First-principles data

1. Y-substituted Pbca HfO2 (antipolar orthorhombic), Y/(all cations) = 6.25%, compensating O vacancy site fraction = 1.56%, epitaxially strained to the (001) plane of the polar phase at 0% biaxial strain, in its own lowest-energy orientation, single Hf30Y2O63 SQS: PBEsol (remark: not checked against measurements) energy relative to the polar orthorhombic Pca2_1 film -10.5 meV per formula unit